r2SCAN meta-GGA run on cubic NbN finished: D_calc = 8.27 g/cm³, cohesive energy of the solid = 6.72 eV per atom, N(EF) = 0.427 per eV per atom; vs expt.: density = 8.4 g/cm³ (fcc, 298 K), cohesive energy = 7.49 eV per atom (NaCl type)
r2SCAN+rVV10 run on kesterite Cu2ZnSnS4 finished: D_calc = 4.66 g/cm³, energy above the convex hull of competing phases = 4 meV/atom, cohesive energy of the solid = 3.79 eV per atom; vs expt.: density = 4.49 g/cm³ (tetragonal, directly measured density)
r2SCAN meta-GGA run on ScZr2NbGa2 in P-3m1, No. 164 finished: D_calc = 6.61 g/cm³, cohesive energy of the solid = 5.05 eV per atom, N(EF) = 0.508 per eV per atom
r2SCAN meta-GGA run on ScTi2Os3 in P4/mmm, No. 123 finished: D_calc = 12.95 g/cm³, energy above the convex hull of competing phases = 8 meV/atom, cohesive energy of the solid = 6.97 eV per atom, N(EF) = 0.38 per eV per atom
r2SCAN meta-GGA run on Li2PdH4 in Cmce, No. 64 finished: D_calc = 3.20 g/cm³, energy above the convex hull of competing phases = 4 meV/atom, cohesive energy of the solid = 2.72 eV per atom
r2SCAN+D4 run on Th2AsO5F in P-1, No. 2 finished: D_calc = 7.45 g/cm³, energy above the convex hull of competing phases = 34 meV/atom
r2SCAN+rVV10 run on Mg2Zn2Ta2O9 in P-3, No. 147, NSP calculation finished: D_calc = 7.06 g/cm³, cohesive energy of the solid = 6.03 eV per atom
r2SCAN meta-GGA run on RuCu2AlSi in I4mm, No. 107 finished: D_calc = 7.65 g/cm³, cohesive energy of the solid = 4.86 eV per atom, N(EF) = 0.263 per eV per atom
r2SCAN+rVV10 run on Mg2In3Te5 in Immm, No. 71 finished: D_calc = 6.03 g/cm³, energy above the convex hull of competing phases = 60 meV/atom, cohesive energy of the solid = 3.02 eV per atom, N(EF) = 0.28 per eV per atom
DFT (PBEsol) run on LiTiNi2 in Fm-3m, No. 225 finished: D_calc = 6.04 g/cm³, N(EF) = 0.79 per eV per atom
r2SCAN+rVV10 run on GeSb2O6 in P312, No. 149 finished: D_calc = 6.21 g/cm³, cohesive energy of the solid = 4.55 eV per atom
r2SCAN meta-GGA run on LiCa2Si2 in P4/mbm, No. 127 finished: D_calc = 2.01 g/cm³, energy above the convex hull of competing phases = 88 meV/atom, cohesive energy of the solid = 3.45 eV per atom, N(EF) = 0.29 per eV per atom
r2SCAN+rVV10 run on YGaTe2 in R-3m, No. 166 finished: D_calc = 5.60 g/cm³, energy above the convex hull of competing phases = 92 meV/atom, cohesive energy of the solid = 4.16 eV per atom
r2SCAN+rVV10 run on Sr9MgSi10P20 in I-4 finished: D_calc = 3.16 g/cm³, energy above the convex hull of competing phases = 35 meV/atom, cohesive energy of the solid = 4.24 eV per atom
r2SCAN+rVV10 run on NaCl-type DySb finished: D_calc = 8.06 g/cm³, energy above the convex hull of competing phases = -293 meV/atom, N(EF) = 0.11 per eV per atom
r2SCAN meta-GGA run on Y3InO in Pm-3m, No. 221 finished: D_calc = 6.08 g/cm³, energy above the convex hull of competing phases = 14 meV/atom, cohesive energy of the solid = 5.09 eV per atom, N(EF) = 0.58 per eV per atom
r2SCAN meta-GGA run on YMgPd2 in Fm-3m, No. 225 finished: D_calc = 7.14 g/cm³, energy above the convex hull of competing phases = 28 meV/atom, cohesive energy of the solid = 4.30 eV per atom, N(EF) = 0.48 per eV per atom
r2SCAN meta-GGA run on KGaS2 in R-3m, No. 166 finished: D_calc = 3.38 g/cm³, energy above the convex hull of competing phases = 249 meV/atom, cohesive energy of the solid = 3.40 eV per atom
r2SCAN+rVV10 run on LiBF4 in Cc, No. 9 finished: D_calc = 1.90 g/cm³, energy above the convex hull of competing phases = 34 meV/atom, cohesive energy of the solid = 5.08 eV per atom; vs expt.: LiBF4 (orthorhombic): density = 1.967 g/cm³
r2SCAN meta-GGA run on BaInGeH in P3m1, No. 156 finished: D_calc = 5.65 g/cm³, energy above the convex hull of competing phases = -31 meV/atom, cohesive energy of the solid = 3.24 eV per atom
vdW-DF-cx run on SnS in Pnma finished: D_calc = 5.33 g/cm³, energy above the convex hull of competing phases = -111 meV/atom; vs expt.: density = 5.08 g/cm³ (orthorhombic)
r2SCAN meta-GGA run on L12 AgAu3 in Pm-3m, No. 221 finished: D_calc = 16.64 g/cm³, energy above the convex hull of competing phases = -13 meV/atom, cohesive energy of the solid = 3.34 eV per atom, N(EF) = 0.27 per eV per atom
r2SCAN meta-GGA run on BaHg2Tl6 in P-31m, No. 162 finished: D_calc = 10.71 g/cm³, energy above the convex hull of competing phases = 52 meV/atom, cohesive energy of the solid = 1.88 eV per atom, N(EF) = 0.51 per eV per atom
r2SCAN meta-GGA run on Ti2ZnN MAX phase finished: D_calc = 5.59 g/cm³, cohesive energy of the solid = 5.05 eV per atom, N(EF) = 0.472 per eV per atom